Computed values

CaSb$_2$O$_4$ [#12], sheet, 1L; HSE06+D3(BJ); EA 1.59 eV
(010)-oriented LiCNS surface [#62], d$_{slab}$ = 5.4 Å; PBEsol+D3(BJ) (remark: doubtful: the cells may differ in a second way, such as a distortion that only some of them made, so their differences needn't come from the stated change); EA 2.44 eV
(001)-oriented alpha-NaSbS$_2$ surface, d$_{slab}$ = 5.7 Å; PBEsol+D3; EA 3.92 eV
(010)-oriented SnSi$_8$C surface [#8], d$_{slab}$ = 3.7 Å; MVS; EA 4.52 eV
GeO, $\mathrm{Al_{Ge}}$ in a sheet, doped with 25% aluminum; LAK (remark: doubtful); EA 2.96 eV
FeWO$_4$Cl [#129], sheet, N = 2 layers; r2SCAN meta-GGA (remark: not the ground state); EA 6.65 eV
(11$\bar{2}$0)-oriented Y$_3$ScC$_2$Se$_2$ surface [#156], d$_{slab}$ = 9.1 Å; r2SCAN meta-GGA; EA 3.35 eV
(010)-oriented SrLaCuTe$_3$ surface [#11], d$_{slab}$ = 8.7 Å; HSE06 hybrid DFT; EA 3.10 eV
(100)-oriented Zn$_3$Sb$_2$ surface [#2], d$_{slab}$ = 8.4 Å; DFT (PBEsol); EA 3.88 eV
Ca3Cu2O5 [Immm], (010) surface, 3.8 Å film; HSE06 hybrid DFT (remark: doubtful: this k-mesh is coarse for a metal); EA 4.00 eV
GaTeSiAs [#156], sheet, N = 2 layers; HSE06+D3 (remark: doubtful); EA 4.28 eV
RbNaSe [P4/nmm], (100) surface, 9.6 Å film; DFT (PBEsol); EA 1.85 eV
MoSTe [#59], sheet, 1L; sX-LDA; EA 4.11 eV
(11$\bar{2}$0)-oriented BaSnO$_3$ surface [#148], d$_{slab}$ = 8.5 Å; DFT (PBEsol); EA 3.21 eV [measured: BaSnO3 (Pm-3m): electron affinity 3.91 eV]
BeCdHgS3 [P3m1], (11-20) surface, 3.9 Å film; r2SCAN meta-GGA; EA 3.74 eV
CuGaTe2 [P3m1], (11-20) surface, 6.4 Å film; DFT (PBEsol); EA 4.48 eV
(010)-oriented GaAl$_2$N$_3$ surface [#9], d$_{slab}$ = 4.7 Å; HSE06 hybrid DFT; EA 3.25 eV
AlTe [#12], sheet, N = 2 layers; DFT-LDA; EA 3.53 eV
(110)-oriented Ag$_2$Cu$_3$F$_8$ surface [#12], d$_{slab}$ = 5.1 Å; HSE12s; EA 3.34 eV
CdO, (101) film, thickness ≈ 10 Å, Zn substituted for the outermost Cd; DFT-LDA; EA 5.33 eV
(001)-oriented GaAlP$_2$ surface [#11], d$_{slab}$ = 12.9 Å; r2SCAN meta-GGA; EA 3.80 eV
(100)-oriented NaAlI$_4$ surface [#82], d$_{slab}$ = 7.1 Å; r2SCAN meta-GGA; EA 2.29 eV
(100)-oriented GaAl$_2$PAs$_2$ surface [#71], d$_{slab}$ = 3.6 Å; vdW-DF-cx; EA 4.46 eV
ScSCl [#59], sheet, N = 2 layers; TASK; EA 4.19 eV
(11$\bar{2}$0)-oriented YInSnBr$_6$ surface [#149], d$_{slab}$ = 3.7 Å; DFT (PBEsol); EA 3.67 eV
(11$\bar{2}$0)-oriented Cd$_4$ZnS$_5$ surface [#160], d$_{slab}$ = 6.1 Å; DFT (PBEsol); EA 4.06 eV
(100)-oriented InAl$_2$As$_3$ surface [#31], d$_{slab}$ = 12.3 Å; HLE17; EA 4.66 eV
(110)-oriented MnGa$_2$O$_4$ surface [#12], d$_{slab}$ = 14.3 Å; HSE06 hybrid DFT (remark: not the ground state); EA 3.44 eV
(10$\bar{1}$1)-oriented SrO surface [#194], d$_{slab}$ = 14.9 Å; N12-SX; EA 1.99 eV [measured: SrO (Fm-3m): electron affinity 1 eV]
VPt$_3$S$_2$Se$_6$, $\mathrm{Rh_{Pt}}$ (site 3 of 3) in a sheet, doped with 16.7% rhodium; r2SCAN meta-GGA; EA 5.41 eV
SiBiTe$_3$ [#148], sheet, N = 3 layers; HSE06+D3; EA 3.86 eV
(100)-oriented Ca$_4$PbTe$_5$ surface [#139], d$_{slab}$ = 9.0 Å; DFT (PBEsol); EA 3.28 eV